LiNi2P2 (I4/mmm), Cd substituting for Li, 1 in 5; WC; density of states within about 0.4 eV of the Fermi level: 0.495 states/eV per atom
Al2CuTi3 (#10), substitutional Ni on the Cu site, 1 out of 4; LDA; density of states within about 0.4 eV of the Fermi level: 0.999 states/eV per atom
PdPtF5 (#15); r2SCAN (remark: doubtful: a missing or small moment may come from starting with too little spin, or none); density of states within about 0.4 eV of the Fermi level: 0.407 states/eV per atom
Ga3Zn4CuLa2 (#21); HSE06; density of states within about 0.4 eV of the Fermi level: 0.382 states/eV per atom
Al2GaPdIr2Ta3 (#38); LDA; density of states within about 0.4 eV of the Fermi level: 0.510 states/eV per atom
Co3AsO8 (#166); r²SCAN+rVV10; density of states within about 0.4 eV of the Fermi level: 0.488 states/eV per atom; spin polarisation near the Fermi level: -75.28 %; largest spin moment on one atom: 0.478 μB
TiHf2S2Se4 (#164), neutral vacant Ti site, cell size N_atoms = 36; MVS; density of states within about 0.4 eV of the Fermi level: 0.282 states/eV per atom
Ca5Hg3 (Fmmm), In substituting for Hg (9-fold site), 1 in 12; r²SCAN+SOC; density of states within about 0.4 eV of the Fermi level: 0.789 states/eV per atom
A15 V3Pd (Pm-3n), Hf substituting for Pd, 1 in 8; PBEsol; density of states within about 0.4 eV of the Fermi level: 1.255 states/eV per atom
Fe6MgP4 (#187); WC; density of states within about 0.4 eV of the Fermi level: 1.052 states/eV per atom
Ti5Ge3N (#193); SG4; density of states within about 0.4 eV of the Fermi level: 0.593 states/eV per atom
ZnTiSc2N (#10), substitutional In on the Zn site, 1 out of 6; r2SCAN; density of states within about 0.4 eV of the Fermi level: 0.515 states/eV per atom
Nb2Ge (I4/mcm), Zr substituting for Nb, 1 in 16; HSE06; density of states within about 0.4 eV of the Fermi level: 0.527 states/eV per atom
UAu2Sn (R-3m), As substituting for Sn, 1 in 8; LDA; density of states within about 0.4 eV of the Fermi level: 1.893 states/eV per atom; net spin moment of the cell: 0.000 μB; largest spin moment on one atom: 1.929 μB
Magnéli phase Ti6O11; OFR2; density of states within about 0.4 eV of the Fermi level: 0.473 states/eV per atom; spin polarisation near the Fermi level: 41.94 %; largest spin moment on one atom: 0.455 μB
Y2Pd6B (Fm-3m), Zn substituting for Pd, 1 in 24; BEEF-vdW; density of states within about 0.4 eV of the Fermi level: 0.410 states/eV per atom
RhNb5Ta2 (#139); r²SCAN+SOC; density of states within about 0.4 eV of the Fermi level: 0.800 states/eV per atom
BiCr4Se8 (#166); LDA; density of states within about 0.4 eV of the Fermi level: 0.527 states/eV per atom; spin polarisation near the Fermi level: 81.05 %; largest spin moment on one atom: 2.971 μB
AlB2-type NbB2 (#191), substitutional La on the Nb site, 1 out of 8; optB88-vdW; density of states within about 0.4 eV of the Fermi level: 0.357 states/eV per atom
B1 ScN; LDA; density of states within about 0.4 eV of the Fermi level: 0.042 states/eV per atom
Ga4InCu3Ca2 (#115), substitutional Ge on the In site, 1 out of 4; r2SCAN; density of states within about 0.4 eV of the Fermi level: 0.355 states/eV per atom
TaTi2Sb (#131); rev-vdW-DF2; density of states within about 0.4 eV of the Fermi level: 1.292 states/eV per atom
AlCu4CoRu2 (#160), substitutional Mn on the Ru site (next to 3 Al, 1 Co, 7 Cu and 3 Ru), 1 out of 8; AM05; density of states within about 0.4 eV of the Fermi level: 0.768 states/eV per atom; spin polarisation near the Fermi level: -19.64 %; net spin moment of the cell: 12.72 μB; largest spin moment on one atom: 3.202 μB
In8RhSc2 (#123), neutral vacant In site (site 2 of 3), cell size N_atoms = 33; r²SCAN+rVV10; density of states within about 0.4 eV of the Fermi level: 0.381 states/eV per atom
CrB-type YSi (Cmcm); LDA; density of states within about 0.4 eV of the Fermi level: 0.561 states/eV per atom
RuCrTa2 (#225), neutral vacant Cr site, cell size N_atoms = 32; HSE06; density of states within about 0.4 eV of the Fermi level: 0.225 states/eV per atom
PtSc6Te2 (#157), neutral vacant Sc site (12-fold site), cell size N_atoms = 27; PBEsol; density of states within about 0.4 eV of the Fermi level: 0.997 states/eV per atom
RuO2 (#205); AM05; density of states within about 0.4 eV of the Fermi level: 0.568 states/eV per atom
La2Rh3ZnP4 (P-4m2); r²SCAN+SOC; density of states within about 0.4 eV of the Fermi level: 0.351 states/eV per atom
Y6Ge2SnSe3 (#2); HSE06; density of states within about 0.4 eV of the Fermi level: 0.172 states/eV per atom
low-temperature triclinic IrTe2; r2SCAN; density of states within about 0.4 eV of the Fermi level: 0.391 states/eV per atom
SnGaMg14 (#38), neutral vacant Mg site (site 6 of 7), cell size N_atoms = 32; LDA; density of states within about 0.4 eV of the Fermi level: 0.347 states/eV per atom